Computed values

Crystal, Symmetry, System, Theory, Remark, ⁶⁹Ga isotropic hyperfine coupling [MHz], Dipolar hyperfine coupling T(⁶⁹Ga) (A∥ = A_iso + 2T) [MHz]
wurtzite GaN, P63mc, "Ca on Ga's site next to Mn on Ga's site, charge +1, spin 1, about Cs symmetry, nucleus: Ga with 4 N at 1.92 to 2.02 Å, 3.17 Å from the atom with the most spin, mean of 2 alike", DD-PBE0 on HSE06 geometries, the isotropic part lacks core polarization, 25.0, 2.05